Computed values

| Crystal | Case | Functional | Length of its O-Ti bond to the surface (before the kick) [Å] | O-H bond length within the group (before the kick) [Å] | Total Bader charge of the group (before the kick) [e] | Bader charge of the kicked O (before the kick) [e] | Mean Bader charge of the Ti bonded to it (before the kick) [e] |
|---|---|---|---|---|---|---|---|
| hydroxylated anatase TiO2(001), with 4.7 terminal OH per nm² | recoil ejection of OH from the surface, outward momentum normal to the surface imparted to the entire OH moiety, attached via 1 O–Ti bond with its O lying 0.75 Å beneath the topmost atom, 1.28 nm² simulation cell, 0 K | r²SCAN | 1.86 | 0.97 | -0.54 | -1.18 | 2.24 |